First-principles data

* individual Fe adatom at the Ir(111) B-step with triangular microfacets: r2SCAN+rVV10 (remark: this method missed its lab check on barriers) activation energy for adatom hopping on the upper terrace 0.260 eV, ledge diffusion barrier, hopping at the foot of the step 0.630 eV, barrier for adatom descent by rolling over the step edge, from the upper-edge site 0.523 eV, saddle-point energy for hopping down the step relative to the terrace-diffusion saddle point 0.320 eV, step-edge exchange barrier for downward transport, referenced to the adatom at the upper edge 0.775 eV, ESB for descent by exchange (descent transition state relative to terrace transition state) 0.573 eV
* isolated Fe adatom at the A-type step (square microfacet) of Hf(0001): r2SCAN+rVV10 (remark: this method missed its lab check on barriers; functionals disagree on its spin; the slab's magnetism may be an artefact) activation energy for adatom hopping on the upper terrace 0.109 eV, ledge diffusion barrier, hopping at the foot of the step 0.559 eV, barrier for adatom descent by rolling over the step edge, from the upper-edge site 0.621 eV, saddle-point energy for hopping down the step relative to the terrace-diffusion saddle point 0.402 eV, step-edge exchange barrier for downward transport, referenced to the adatom at the upper edge 0.621 eV, ESB for descent by exchange (descent transition state relative to terrace transition state) 0.402 eV